| Formula | Space group | System | Theory | Remark | Result | expt. |
|---|---|---|---|---|---|---|
| monoclinic Mg₅MnS₆ | C2/m | - | SCAN+rVV10 | - | maximum local spin moment 4.436 μ_B | - |
| ZrTiAs2 | P-3m1 | (11-20) surface, 3.7 Å film | SG4 | doubtful: it includes the strain energy of another functional's geometry | surface energy γ 1.29 J/m² | - |
| tetragonal ordered Cd₀.₅Zn₀.₅Te | P4̄m2 | substitutional Hg impurity at the Zn site, substituted fraction x = 1/8 | SG4 | - | substitution energy E_sub 0.47 eV | - |
| rhombohedral MnO | R3̄m | (0001) biaxial strain, ε_∥ = -3.6% | AM05+U | - | maximum local spin moment 4.583 μ_B | unstrained MnO (NaCl type, rhombohedrally distorted, R-3m): ordered moment 4.7 μB (for Mn) |
| ThCr2Si2-type LaCo₂P₂ | - | substitutional Ni impurity at the Co site, Ni doping level: 25% | DFT-PBEsol | doubtful: the average over energy may be far from the value at the Fermi level itself, and can even change the other way | electron spin polarization in an energy window around E_F 3.29 % | - |
| rhombohedral TiNb₂Ru₄Al | R3̄m | neutral Ru antisite on the Al site, 32-atom supercell | DFT (LDA) | - | density of states within about 0.4 eV of the Fermi energy 0.522 states/eV per atom | - |
| tetragonal Cu₅Al₄ | I4/mmm | - | DFT (r2SCAN) | - | unit-cell parameter a 7.886 Å; lattice constant c 3.721 Å; density 6.109 g/cm^3; nearest-neighbor distance averaged over all atoms 2.540 Å; closest atom–atom distance 2.512 Å | - |
| 211 MAX phase Ta₂AlC(112̄0) | - | t_film = 4.6 Å | DFT-PBEsol | - | theoretical band-gap energy 0.00 eV | bulk Ta2AlC (211 MAX phase, P63/mmc): band gap 0 eV (a metal, no gap) |
| trigonal CaY₂Te₃ | P3̄m1 | - | DFT (r2SCAN) | - | unit-cell parameter a 4.412 Å; lattice constant c 10.75 Å | - |
| orthorhombic SnSi₃C | Imm2 | - | DFT-PBEsol | - | bulk modulus 104 GPa | - |
| tetragonal PtAg₃(100) | I4/mmm | t_film = 8.1 Å | vdW-DF3-opt1 | - | workfunction 4.96 eV | - |
| rhombohedral Ag₃Cu₇ | R3̄m | - | EAM (force field) | - | elastic stiffness coefficient c44 31.42 GPa; ν_H 0.383 | - |
| SrIr2Si2 | I4/mmm | neutral Si vacancy, 45-atom cell, from the pure elements | r²SCAN+SOC | doubtful: it includes the strain energy of another functional's geometry | E_form 3.38 eV | - |
| tetragonal VIr₈(100) | I4/mmm | t_film = 8.1 Å | r²SCAN+SOC | doubtful: it includes the strain energy of another functional's geometry | surface energy γ 3.20 J/m² | - |
| monoclinic ZnInF₅ | C2/c | neutral F monovacancy (site 2 of 3), pure-element reservoirs, 28-atom supercell | BEEF-vdW | doubtful: it includes the strain energy of another functional's geometry | E_form 4.70 eV | - |
| scheelite GdVO₄ | - | substitutional Cl impurity at the O site, substituted fraction x = 1/16 | hybrid DFT (HSE06) | doubtful | theoretical widest DOS gap near the Fermi level E_F 2.707 eV | - |
| orthorhombic TiVO₄(100) | Pmma | t_film = 5.7 Å | hybrid DFT (HSE06) | doubtful: it includes the strain energy of another functional's geometry | surface energy γ 0.69 J/m² | - |
| MgPbSe2 | C2/m | (100) surface, 10.1 Å film | MS1 | - | electron affinity (EA) 3.60 eV | - |
| Mg2Pb3Se3TeS | Imm2 | - | DFT (r2SCAN) | - | formation energy per atom -0.86 eV/atom | - |
| Mg3HfTi2Pd6 | Cmmm | - | DFT-PBEsol | - | density 8.446 g/cm^3; nearest-neighbor distance averaged over all atoms 2.703 Å; unit-cell parameter a 4.432 Å; unit-cell parameter b 13.29 Å; lattice constant c 6.581 Å; average distance d_avg from Hf to the 8 nearest atoms 2.731 Å | - |
| tetragonal LiAgAl₂S₄ | I4̄2m | neutral Al antisite on the Ag site, pure-element reservoirs, 40-atom supercell | DFT-PBEsol | - | E_form 2.23 eV | - |
| C15 NbCr₂ | Fd3̄m | substitutional Ir impurity at the Nb site, substituted fraction x = 1/8 | SOGGA | - | density of states within about 0.4 eV of the Fermi energy 1.117 states/eV per atom | - |
| CsZnI3 | C2/m | - | DFT-PBEsol | - | bulk modulus 8 GPa | - |
| CuAgHgSnS2Se2 | P1 | - | GAM | - | V/N 27.0 Å^3/atom | - |
| FrTlCl₃ | - | (110)-oriented film, with a thickness of about 8 Å | mBEEF | - | theoretical direct band gap 2.460 eV | - |
| CuPdAu7 | P312 | - | revTPSS | - | density of states within about 0.4 eV of the Fermi energy 0.321 states/eV per atom | - |
| NbIrCo2 | P4/mmm | - | mBEEF | - | density of states within about 0.4 eV of the Fermi energy 0.679 states/eV per atom | - |
| tetragonal ZnGa₃Al₁₂ | P4/mmm | substitutional In impurity at the Al site (site 3 of 5), substituted fraction x = 1/24 | DFT-PBEsol | - | substitution energy E_sub 0.58 eV | - |
| rhombohedral AgAl₇ | R3̄m | - | DFT-PBEsol | without LO-TO splitting | highest phonon wavenumber at q = 0 (without LO–TO splitting) 326 cm-1 | - |
| Ni6Ge2Si | P-62m | (10-10) surface, 5.6 Å film | optPBE-vdW | doubtful: it includes the strain energy of another functional's geometry | surface energy γ 1.64 J/m² | - |
| orthorhombic Nb₂W₂Mo(010) | Fmm2 | t_film = 4.5 Å | DFT-PBEsol | - | surface energy γ 2.98 J/m² | - |
| half-Heusler HfRhAs | F4̄3m | - | PET-OMat-S+D3(BJ) (machine-learned potential) | - | polycrystalline longitudinal sound velocity 4.743 km s⁻¹; polycrystalline shear wave velocity 2.338 km s⁻¹; Θ_D (elastic) 297.4 K | - |